Calculated properties

formula	symmetry	case	theory	result
uranium oxyselenide	P4/nmm, no. 129	(100) surface plane, film thickness 5.7 Å	r2SCAN meta-GGA	net spin moment 0.67 μB per atom
B4PAs2Sb	R3m, no. 160	C-for-B substitution (next to 4 As), 1 of 16 replaced	HSE06 hybrid DFT	ΔE_sub 3.20 eV
Sc2InS	R-3m, no. 166	(11-20) surface plane, film thickness 3.5 Å	DFT-LDA	density of states within about 0.2 eV of the Fermi energy 1.197 states/eV per atom
Ge3O4	Pbam, no. 55	-	GGA-PBEsol	cell volume per atom 12.9 Å^3/atom